## Ga–Kr pair (neutral atoms, isolated), lowest electronic state found, head-on collision, by centre-of-mass energy
scalar-relativistic LDA results
remark: not checked against measurements
distance of closest approach (at 1000 eV): 0.602 Å
distance of closest approach (at 3000 eV): 0.4181 Å

## tetragonal HfSiO4 (space group I41/amd, tetragonal), substitutional H on the O site
r²SCAN with HSE06 band edges results
remark: the carriers may be the host's own; a further charge may be stable; this method missed its lab check
highest stable charge: 1 e
lowest stable charge: -1 e